DFT results

## NiO8ICl (R3), sheet, 2 layers
r²SCAN+rVV10 results
electron effective mass: 0.66 m0

## TiW4 (C2/m), (100) surface, 12.8 Å film
DFT-PBEsol results
⟨dNN⟩: 2.616 Å
distance between the top and bottom atomic planes of the slab: 11.18 Å
shortest nearest-neighbor distance: 2.513 Å

## Cu2O (cuprous oxide) (Pn-3m, No. 224), (111) facet, t_film = 7.3 Å
DFT-PBEsol results
⟨dNN⟩: 1.841 Å
distance between the top and bottom atomic planes of the slab: 6.208 Å
shortest nearest-neighbor distance: 1.825 Å

## In6Se5S (Cm, No. 8)
rev-vdW-DF2 results
remark: doubtful: the gap is so narrow that the bands may be inverted
electron effective mass: 0.05 m0